Computed values

At the DFT (r2SCAN) level, CaFeOSe(110) surface (space group Cmc21, #36) (outermost layer O, subsurface Fe and, on the other side, outermost layer CaSe, subsurface CaSe) shows an averaged surface energy E_surf of 0.64 J/m^2, an offset of occupied surface levels above the VB edge of 0.17 eV and a directionally averaged mean tensile surface stress f of 0.0 N/m.
At the DFT (r2SCAN) level, Ni5Si(010) surface (space group Cmmm, #65) (outermost layer NiSi, subsurface 2 Ni and, on the other side, outermost layer 2 Ni, subsurface 2 Ni) shows an averaged surface energy E_surf of 2.40 J/m^2 and a directionally averaged mean tensile surface stress f of 3.1 N/m.
At the DFT (r2SCAN) level, CuAl(001) surface (space group P21/m, #11) (outermost layer Al, subsurface Cu) shows an averaged surface energy E_surf of 1.69 J/m^2 and a directionally averaged mean tensile surface stress f of 2.6 N/m.
At the DFT (r2SCAN) level, AuNbS2(0001) surface (space group P-6m2, #187) (outermost layer S, subsurface Nb and, on the other side, outermost layer Au, subsurface S) shows an averaged surface energy E_surf of 1.04 J/m^2 and a directionally averaged mean tensile surface stress f of -0.3 N/m.
According to DFT (r2SCAN), SmZnTl(11-21) surface (space group P63/mmc, #194) (outermost layer Sm, subsurface ZnTl and, on the other side, outermost layer ZnTl, subsurface Sm) has an averaged surface energy E_surf of 1.17 J/m^2 and a directionally averaged mean tensile surface stress f of 1.2 N/m.
At the DFT (r2SCAN) level, Sc6IrTe2(11-20) surface (space group P-62m, #189) (outermost layer Sc, subsurface 2 Sc and IrTe2 and, on the other side, outermost layer Sc, subsurface 2 Sc) shows an averaged surface energy E_surf of 0.92 J/m^2 and a directionally averaged mean tensile surface stress f of 0.0 N/m.
At the DFT (r2SCAN) level, CaSn2O5(001) surface (space group P-1, #2) (outermost layer O, subsurface Sn and, on the other side, outermost layer O, subsurface O and Ca) shows an averaged surface energy E_surf of 1.43 J/m^2, an offset of occupied surface levels above the VB edge of 0.71 eV and a directionally averaged mean tensile surface stress f of -0.3 N/m.
At the DFT (r2SCAN) level, C15b Laves phase CaMgNi4(100) surface (outermost layer a half layer of Ni, subsurface Mg and, on the other side, outermost layer a half layer of Ni, subsurface Ca) shows an averaged surface energy E_surf of 1.55 J/m^2 and a directionally averaged mean tensile surface stress f of 1.6 N/m.